formula, symmetry, theory, magnetization M [Bohr magnetons per atom]
Cu₃O₇Sr₂Y, "Pmmm, no. 47", r2SCAN meta-GGA, 0.0
K₂Pd₃S₄, "Fddd, no. 70", r2SCAN meta-GGA, 0.0
CdNa₄O₃, "Imm2, no. 44", r2SCAN meta-GGA, 0.0
HgSnSr, "P6₃mc, no. 186", r²SCAN+rVV10, 0.0
Ba₃ClNaS₃, "R3m, no. 160", r2SCAN meta-GGA, 0.0
CsF₃HgPb, "P4mm, no. 99", r2SCAN meta-GGA, 0.0
LiN3, C2/m, r²SCAN+D4, 0.0
B₂Ti₂Zn, "Cmmm, no. 65", r2SCAN meta-GGA, 0.0